Compound; Symmetry; Theory; Result
MgV4O8; Pm; r²SCAN+U; "electron effective mass at 5° from the normal to the ab plane 2.2 m_e; electron effective mass along the b axis 8.7 m_e; effective mass of electrons at an angle of 5° to the crystallographic a axis 13 m_e"
LiNbP₂O₈; #12; DFT-r2SCAN; "electron effective mass along the b axis 0.74 m_e; a-axis electron effective mass 2.9 m_e"
Na2TlTiBr6; P1; r²SCAN+U+rVV10; "me* (19° from [01−1]) 5.8 m_e; conduction-band effective mass 7° off the bc-plane normal 8.0 m_e; me* (22° from [011]) 10 m_e"
C₁₀H₈N₄O₂; #2; r²SCAN+rVV10; "conduction-band effective mass 20° off the ac-plane normal 5.4 m_e; effective mass of electrons at an angle of 13° to the crystallographic a axis 7.3 m_e; electron effective mass at 16° from the normal to the ab plane 40 m_e"
IrTlF₆; #166; DFT-r2SCAN; "me* (∥ ab) 23 m_e; me*[001] 5.5 m_e"
Mg2CdS3; Fdd2; DFT-r2SCAN; "a-axis electron effective mass 0.27 m_e; me*[001] 0.28 m_e; electron effective mass along the b axis 0.28 m_e"
PbRaTeO₆; #149; DFT-r2SCAN; "me* (∥ ab) 0.40 m_e; me*[001] 0.60 m_e"
CaLaPS; R3m; r²SCAN+rVV10; "me* (∥ ab) 0.39 m_e; me*[001] 0.36 m_e"
TbCeK₂Te₄; #10; r²SCAN+rVV10; "a-axis electron effective mass 7.1 m_e; electron effective mass along the b axis 9.2 m_e; out-of-plane (⊥ ab) electron effective mass m* 28 m_e"
Pa2AmO7; R-3m; DFT-r2SCAN; me* (∥ ab) 7.6 m_e
PuO₂H₂Br; #11; DFT-r2SCAN; "electron effective mass along the b axis 2.8 m_e; me*[001] 20 m_e"
Na3Sr2PaS6; C2/m; r²SCAN+rVV10; "effective mass of electrons at an angle of 6° to the crystallographic a axis 38 m_e; electron effective mass along the b axis 45 m_e"
TlMoCl5; P-1; r²SCAN+U+rVV10; "electron effective mass me* (3° off the b-axis) 0.64 m_e; me* (6° from [10−1]) 3.0 m_e; me* (20° from [1−11]) 11 m_e"
Ba3Te2Se; P-3m1; r²SCAN+rVV10; "me* (∥ ab) 0.39 m_e; me*[001] 0.40 m_e"
Zr₂CeN₄; #166; DFT-r2SCAN; "me* (∥ ab) 10 m_e; me*[001] 31 m_e"
Tl2ZnSnS4; I-42m; r²SCAN+rVV10; "me* (∥ ab) 0.55 m_e; me*[001] 0.24 m_e"
Fr2KNbTe4; I-42m; r²SCAN+rVV10; "me* (∥ ab) 0.87 m_e; me*[001] 1.0 m_e"
Al2O3; Pbcn; DFT-r2SCAN; "me*[001] 0.38 m_e; electron effective mass along the b axis 0.39 m_e; a-axis electron effective mass 0.39 m_e"
CsIO₃; #160; DFT-r2SCAN; "me* (∥ ab) 0.72 m_e; me*[001] 0.66 m_e"
ordered TlBr₀.₄Cl₀.₆; #12; r²SCAN+rVV10; "me* (22° from [101]) 0.30 m_e; me* (2° from [10−1]) 0.34 m_e; electron effective mass along the b axis 0.36 m_e"
RbPSeS₂; #71; r²SCAN+rVV10; "me*[001] 0.67 m_e; a-axis electron effective mass 0.73 m_e; electron effective mass along the b axis 1.7 m_e"
MnCrP₂O₈; #11; r²SCAN+U; "electron effective mass along the b axis 1.2 m_e; a-axis electron effective mass 15 m_e"
C₁₂H₁₂GdNaO₁₂; #20; r²SCAN+rVV10; "me*[001] 1.8 m_e; a-axis electron effective mass 3.3 m_e"
CaP₂S₆; #15; DFT-r2SCAN; "me* (8° from [101]) 1.3 m_e; electron effective mass me* at 23° from c 1.5 m_e; electron effective mass along the b axis 3.7 m_e"
CuTlKBr₆; #1; r²SCAN+rVV10; "me* (19° from [1−1−1]) 5.6 m_e; effective electron mass m*e (∥ [111]) 10 m_e"
PuAlSrO₆; #163; DFT-r2SCAN; "me* (∥ ab) 11 m_e; me*[001] 45 m_e"
Ca₂P₂O₇; #14; DFT-r2SCAN; "electron effective mass at 24° from the normal to the ab plane 0.54 m_e; me* perpendicular to that axis 0.52 m_e"
CoNiMg₆O₈; #123; r²SCAN+U; me* (∥ ab) 29 m_e
AuCuK₂Br₆; #139; r²SCAN+rVV10; me* (∥ ab) 0.17 m_e
LiTl3F4; Pmn21; DFT-r2SCAN; "a-axis electron effective mass 0.48 m_e; electron effective mass along the b axis 0.62 m_e; me*[001] 2.0 m_e"
C10H8B2N4F4; C2/m; r²SCAN+rVV10; "effective mass of electrons at an angle of 3° to the crystallographic a axis 0.46 m_e; electron effective mass along the b axis 2.5 m_e; electron effective mass at 3° from the normal to the ab plane 4.9 m_e"
RhCoNaF₆; #149; r²SCAN+U; "me* (∥ ab) 7.5 m_e; me*[001] 4.8 m_e"